DFT results

Crystal  Case  Functional  Remark  Initial-state O 1s binding-energy shift (relative to its element's mean in the defect-free film) [eV]  Initial-state O 1s binding-energy shift (relative to the same atom without the defect) [eV]
amorphous InGaZnO4 quenched at 270 K/ps  O atom (bonded to 1 In, 1 Ga and 2 Zn; 2.31 Å from the defect) at an O vacancy (charge 0; the missing O was bonded to 1 In and 2 Ga; nearest metals Ga at 1.4 Å, Ga at 1.5 Å, In at 2.3 Å, In at 3.3 Å and In at 3.7 Å)  r2SCAN meta-GGA  not checked against measurements; a learned potential made the glass; includes a lasting rearrangement of the glass; with the core hole its sign may differ  0.32  0.25